Simulation summary

monoclinic Sr5LaTe6 (space group C2/m, no. 12) | r²SCAN+rVV10 | ρλ figure of merit along the worst transport axis: 54.4 ×10⁻¹⁶ Ω m²
rhombohedral Na2HgZnBr6 (space group R32, no. 155) | r²SCAN+rVV10 | formation energy per atom: -1.13 eV/atom
monoclinic K2MnUTe4 (space group P2/m, no. 10) | r²SCAN+rVV10 | spontaneous magnetization: 0.30 T | spin polarization ratio at the Fermi level: 100 %
hexagonal URu6P4 (space group P-6m2, no. 187) | DFT (r2SCAN) | reflectivity for light of wavelength 450 nm: 53 % | reflectivity for light of wavelength 550 nm: 52 % | reflectivity for light of wavelength 633 nm: 52 % | reflectivity for light of wavelength 650 nm: 53 %
tetragonal ScW2Tc3 (space group P4/mmm, no. 123) | DFT (r2SCAN) | calculated band gap: 0.00 eV
rhombohedral LaMoN3 (space group R3c, no. 161) | hybrid DFT (HSE06) | calculated direct band gap: 2.35 eV | calculated band gap in the presence of spin-orbit coupling: 1.92 eV
Rb2NaSnOF5 (space group I4mm) | r²SCAN+SOC | VB spin splitting: 0.00 meV | spin-splitting energy ΔE (CB): 0.00 meV
tetragonal Pd5HgAs (space group P4/mmm, no. 123) | DFT (r2SCAN) | stiffness matrix element C11: 201 GPa | stiffness matrix element C12: 142 GPa | stiffness matrix element C13: 126 GPa | stiffness matrix element C33: 204 GPa | stiffness matrix element C44: 52.5 GPa | stiffness matrix element C66: 66.7 GPa
monoclinic OsPS (space group P21/c, no. 14) | DFT (r2SCAN) | ⟨q_Bader⟩(Os): 0.46 e | ⟨q_Bader⟩(P): 0.07 e | ⟨q_Bader⟩(S): -0.52 e
orthorhombic CaRhCu (space group Imma, no. 74) | DFT (r2SCAN) | copper electric field gradient (V_zz): -5.58 ×10²¹ V/m² | Cu quadrupolar asymmetry parameter η_Q: 0.32 | size of the Cu NMR quadrupolar coupling C_Q: 29.7 MHz | Cu NQR frequency ν_NQR (highest line): 15.1 MHz
TlDyP2Se6 (space group P21) | r²SCAN+rVV10 | stiffness matrix element C11: 60.9 GPa | stiffness matrix element C12: 21.4 GPa | stiffness matrix element C13: 19.0 GPa | stiffness matrix element C22: 49.5 GPa | stiffness matrix element C23: 22.6 GPa | stiffness matrix element C33: 37.3 GPa
tetragonal LaRhAl4Ge2 (space group P4/mmm, no. 123) | DFT (r2SCAN) | reflectivity for light of wavelength 450 nm: 52 % | reflectivity for light of wavelength 550 nm: 53 % | reflectivity for light of wavelength 633 nm: 56 % | reflectivity for light of wavelength 650 nm: 57 %
triclinic CoNiPd2 (space group P-1, no. 2) | DFT (r2SCAN) | atomic volume: 13.1 Å³ per atom
orthorhombic La5Sn2Te2 (space group Cmce, no. 64), 119Sn Mössbauer resonance | r²SCAN+rVV10 | δ(Sn) relative to CaSnO3 or SnO2: 1.87 mm/s | ΔE_Q(Sn): -1.09 mm/s | tin electric field gradient (V_zz): 13.1 ×10²¹ V/m² | Sn quadrupolar asymmetry parameter η_Q: 0.22
tetragonal Ca5CuAg4 (space group P4/mmm, no. 123) | DFT (r2SCAN) (remark: metallic, and in good metals electrons carry most of the heat) | B/G: 2.50 | longitudinal wave speed c_L: 3.63 km/s | v_t: 1.86 km/s | v_m: 2.08 km/s | T_Debye: 213 K | minimum lattice thermal conductivity κ_min: 0.49 W/m-K
tetragonal Hf2RuPdSb2 (space group I-42d, no. 122) | DFT (r2SCAN) | formation energy per atom: -0.82 eV/atom
tetragonal SrNiOS (space group P4/nmm, no. 129) | DFT (r2SCAN) | electron band mass: 1.60 m₀
2H-AgNiO2 (space group P63/mmc) | r²SCAN+U | silver electric field gradient (V_zz): -17.1 ×10²¹ V/m² | Ag quadrupolar asymmetry parameter η_Q: 0.00 | nickel electric field gradient (V_zz): 0.06 ×10²¹ V/m² | Ni quadrupolar asymmetry parameter η_Q: 0.00 | size of the Ni NMR quadrupolar coupling C_Q: 0.241 MHz | Ni NQR frequency ν_NQR (highest line): 0.120 MHz
orthorhombic La3Co3Al (space group Cmcm, no. 63) | DFT (r2SCAN) | La 5d contribution to N(E_F) in states per eV per La atom: 0.58 | La 4f contribution to N(E_F) in states per eV per La atom: 0.073 | Co 3d contribution to N(E_F) in states per eV per Co atom: 0.48 | Al 3p contribution to N(E_F) in states per eV per Al atom: 0.48
monoclinic Mn3In2Br8 (space group C2/m, no. 12) | r²SCAN+U+rVV10 | ⟨q_Bader⟩(Mn): 1.36 e | ⟨q_Bader⟩(In): 0.76 e | ⟨q_Bader⟩(Br): -0.70 e
monoclinic Ba2GeO4 (barium orthogermanate) (space group P21/c, no. 14) | hybrid DFT (HSE06) | calculated band gap: 5.83 eV
CdZn3O4 (space group Pmn21) | r²SCAN shifted to the HSE06 gap | long-wavelength index of refraction: 2.04 | ion-clamped dielectric constant: 4.15 | real part of the complex refractive index at 589 nm: 2.38 | long-wavelength birefringence: 0.006 | birefringence (λ = 589 nm): 0.042 | direct absorption edge (α = 1 μm⁻¹): 2.00 eV
rhombohedral Cs2RbAl3F12 (space group R-3m, no. 166) | DFT (r2SCAN) | ⟨V_Bader⟩(Cs): 35.9 Å3 | ⟨V_Bader⟩(Rb): 23.3 Å3 | ⟨V_Bader⟩(Al): 3.0 Å3 | ⟨V_Bader⟩(F): 14.3 Å3
monoclinic Y6Bi5Se (space group C2/m, no. 12) | r²SCAN+rVV10 | number of electrons in occupied 4d states per Y atom: 2.0 | number of electrons in occupied 6s states per Bi atom: 1.6 | occupied Bi 6s band center relative to the Fermi level: -11.28 eV | number of electrons in occupied 6p states per Bi atom: 3.9 | occupied Bi 6p band center relative to the Fermi level: -2.75 eV | number of electrons in occupied 4p states per Se atom: 4.7